Simulation summary

Q: What does PBEsol give for Ti6IrBi (space group Pm-3, no. 200)?
A: The lowest optical phonon frequency at Γ (imaginary shown as negative) is 95.60 cm^-1.

Task: estimate the rigid-ion Morse (force field) result for BaZrO3 (space group I4/mcm, no. 140) (strained +4.5% in shear between [100] and [001]) (remark: doubtful).
Answer: strain energy 7.744 meV atom⁻¹ and shear stress 3.734 GPa

Q: What does PBEsol give for Cu3Sn (space group P6_3/mmc, no. 194) (remark: doubtful)?
A: The electronic DOS in a window of about ±0.2 eV centered on the Fermi energy is 0.280 states/eV per atom.

Q: What does PBEsol give for LaIr3Ni2 (space group P6/mmm, no. 191)?
A: The bulk modulus B_0 is 221 GPa.

Task: estimate the rev-vdW-DF2 result for RbKPb2Sb2 (space group P3m1, no. 156) (remark: doubtful: it includes the strain energy of another functional's geometry).
Answer: ΔH_f -0.32 eV atom⁻¹

Task: estimate the PET-OMat-S (machine-learned potential) result for Rb2NaFeBr6 (space group Fm-3m, no. 225) (keeping the Cs2NaFeBr6 lattice).
Answer: isotropic aggregate V_P 2.689 km/s, transverse acoustic velocity v_T in polycrystalline form 1.432 km/s and Θ_D (elastic) 146.5 K

Q: What does r2SCAN give for Nb3WS6 (space group R3, no. 146)?
A: The theoretical density is 6.121 g cm⁻³, the mean nearest-neighbour (NN) spacing is 2.441 angstrom, the lattice parameter a is 5.803 angstrom, the length of lattice vector c is 18.28 angstrom and the mean bond length between the S site and its 4 nearest neighbours is 2.471 angstrom.

Q: What does LDA give for Hg4SnSe2Te3 (space group R3m)?
A: The electronic DOS in a window of about ±0.2 eV centered on the Fermi energy is 0.275 states/eV per atom.

Q: What does LDA give for Hf3Ga5 (space group Pmmm) (remark: doubtful: it includes the strain energy of another functional's geometry)?
A: The ΔH_f is -0.49 eV atom⁻¹.

Task: estimate the r2SCAN result for Fe2IrAl3 (space group P4/mmm, no. 123).
Answer: ΔH_f -0.47 eV atom⁻¹

Task: estimate the HSE06 result for Mg2CdZn2Se5 (space group I-4m2, no. 119) (uniaxial strain ∥ [100]: +3.6%).
Answer: volume per atom 25.8 Å³/atom

Q: What does HSE06+D3 give for GeCl3 (space group R-3, no. 148) (P = 3 GPa)?
A: The strong-absorption onset (α = 10 μm⁻¹) is 5.054 eV, the reflectivity at 589 nm is 8.936 %, the real part of the complex refractive index at 589 nm is 1.853, the optical extinction coefficient at a wavelength of 589 nm is 0.000, the real part of the complex refractive index at 193 nm is 2.401 and the optical extinction coefficient at a wavelength of 193 nm is 0.181.